Simulation summary

β-Si3N4 (0001) with surface densities of 6.0 nm⁻² for NH2 and 6.0 nm⁻² for NH, surface N atom (bonded to 2 H and 2 Si; donating 2 H bonds to N; 1.4 Å below the adsorbate-free surface's top heavy atom) beside the adsorbed product of the step N-MoCl4* + N2H4 → N-MoCl3(NHNH2)* + HCl (earlier: MoCl5 binds at N-H and loses Cl as HCl), adsorbed at a surface density of 0.67 × 10¹⁴ per cm² by r2SCAN on r2SCAN+rVV10 geometries (remark: the product may have lower forms) -> Bader charge of N (ground state) -1.85 e, Bader charge of N (with the core hole, counting its charge) -1.55 e